Ta substituting for Si at the (112)[1-10] symmetric tilt grain boundary in C11b MoSi2, one solute atom per 0.82 nm² by r2SCAN (remark: not checked against measurements; the solute relaxes over 1 Å off that site) => minimum segregation energy over all sites, relative to a substitutional site in bulk MoSi$_{2}$ (negative if bound) -2.15 eV